DFT results

According to dielectric-dependent range-separated hybrid r²SCAN, the cross-layer Te_SV_S complex in suspended monolayer 2H-MoS₂ has a most stable charge with Fermi level in mid gap of 0.00 e, a highest stable charge of 1 e and a lowest stable charge of -1 e.
At the DFT-r2SCAN level, Y on Hf's site next to Y on Hf's site in HfO2 [Pca21] (in its lowest form at each charge) (remark: the pair may not be bound; not checked against measurements) shows a relaxation volume (charge -2, Fermi level at the valence band top) of 15.4 Å³, a relaxation volume (charge -2, Fermi level at the conduction band bottom) of 11.9 Å³, a slope of the formation energy with tensile biaxial strain in the (001) plane (charge -2, Fermi level at the valence band top) of -276 meV/% and a slope of the formation energy with tensile strain under uniaxial stress along [100] (charge -2, Fermi level at the valence band top) of -37 meV/%.
At the DD-r²SCAN level, a pair made of hydrogen in an interstitial position and an oxygen-for-nitrogen substitution in GaN (N↑ − N↓ equivalent to 1 μB at q = +1 and 0 μB at q = 0, higher-lying local minimum at q = +1) (remark: one charge is never the lowest (negative U); the pair isn't bound at some charges) shows a mass-weighted displacement ΔQ between the charge states (+1/0) of 2.25 amu^½ Å and a largest displacement of an atom between the charge states (+1/0) of 0.37 Å.
At the RPBE//r²SCAN+rVV10 level, the reaction Cl* + H* → HCl (ligand's removal by adsorbed hydrogen; following HCl → Cl* + H*) on bare Pt(111) facet (surface cell area 1.07 nm²) (remark: not checked against measurements; its electronic state is in doubt) shows a reaction energy (to the separated products) of 0.15 eV, a reaction energy (to the adsorbed products, before desorption) of 0.35 eV and a desorption energy of the gaseous product of -0.20 eV.
According to DD-r²SCAN, a tellurium divacancy in CdTe (lowest formation energy configuration for each q) (remark: not checked against measurements) has a relaxation volume (charge 0) of -36.8 Å³, a slope of the formation energy with tensile biaxial strain in the (001) plane (charge 0, minimum over orientations) of 45 meV/%, a slope of the formation energy with tensile biaxial strain in the (001) plane (charge 0, maximum over orientations) of 101 meV/%, a slope of the formation energy with tensile strain under uniaxial stress along [110] (charge 0, minimum over orientations) of 13 meV/% and a slope of the formation energy with tensile strain under uniaxial stress along [110] (charge 0, maximum over orientations) of 75 meV/%.
At the DFT-r2SCAN level, a pair made of a missing nitrogen atom and a silicon-for-aluminum substitution in AlN (spin state with total moment 0 μB for defect charge 0 and 1 μB for defect charge -1) (remark: this method missed its lab check) shows a transition level above valence band (0/-1) of 4.10 eV and a transition level below conduction band (0/-1) of 0.81 eV.
At the r²SCAN on HSE06 geometries level, Al on Si's site next to Mg on Si's site in 4H-SiC [P63mc] (4H polytype, charge 0, spin 3/2, on the hexagonal site of Si and the quasi-cubic site of Si, about Cs symmetry, nucleus: C with 2 Si at 1.83 Å, 1 Al at 1.96 Å and 1 Mg at 2.10 Å, with the most spin) (remark: in a test radical the isotropic part was over 25% off the all-electron value) shows an isotropic ¹³C hyperfine coupling a of 24.9 MHz and an axial ¹³C hyperfine coupling b (A∥ = a + 2b) of 16.0 MHz.
According to HSE06 on r²SCAN geometries, an O atom (bonded to 2 In, 1 Ga and 1 Zn at 1.93 to 2.21 Å) in amorphous phase of In-Ga-Zn-O with 3:2:1 cation stoichiometry (quenched sample no. 5, free of defects) (remark: such values missed their lab check; a learned potential made the glass) has a quadrupole coupling C_Q of ¹⁷O of 2.88 MHz.